BaMoO4 (space group I4_1/amd, #141) by r2SCAN+rVV10 → theoretical band gap 4.29 eV; vs expt.: BaMoO4 (scheelite, I41/a): optical gap = 4.3 eV (powder, solid-state synthesis at 900 C, crystallite size 154 nm, UV-Vis absorption)
InBi (space group P4/nmm, #129), -1% uniaxial strain along [110] by HSE06 hybrid DFT → theoretical band gap 0.00 eV
LaCrO4 (space group I41/a) by BEEF-vdW → theoretical band gap 0.00 eV
In3Cu2Co2Sb3 (space group P3m1, #156) by SCAN → theoretical band gap 0.00 eV
SrZnYTaO6 (space group F-43m, #216) by B3LYP → theoretical band gap 4.48 eV
beta-In2Se3 (space group R-3m, #166) by vdW-DF (remark: doubtful: the gap is so narrow that the bands may be crossed or inverted) → theoretical band gap 0.08 eV; vs expt.: band gap = 1.31 eV (β)
Ba3Nb2TiO9 (space group P-3m1, #164), at 10 GPa by PBEsol+DMFT → theoretical band gap 0.00 eV
Hf4SnS9Se (space group P3m1, #156), at 2 GPa by HSE06+D3 → theoretical band gap 1.14 eV
4H-ZnS by PBE0 → theoretical band gap 3.93 eV; vs expt.: band gap = 3.85 eV (4H)
MgCdTe2 (space group P-4m2, #115) by HSE06 hybrid DFT → theoretical band gap 2.34 eV
Pb3MgS4 (space group Pmm2, #25) by HSE06 hybrid DFT → theoretical band gap 1.02 eV
Si2CSn (space group Pmm2, #25), at 4.5 GPa by v2-sregTM → theoretical band gap 0.00 eV